Simulation summary

| formula | symmetry | system | theory | remark | mean electron mass [m_e] |
|---|---|---|---|---|---|
| Sc3AlInN5 | Cm, #8 | - | DFT (LDA) | - | 0.50 |
| rhombohedral moly disulfide | - | two-dimensional (2D) nanosheet, 4-layer | PBE+D3(BJ) | - | 0.76 |
| PbSO3 (lead sulphite) | - | two-dimensional (2D) nanosheet | DFT-PBEsol | doubtful | 1.15 |
| Li4Cd2SiGeO8 | Pm, #6 | - | DFT (LDA) | - | 0.37 |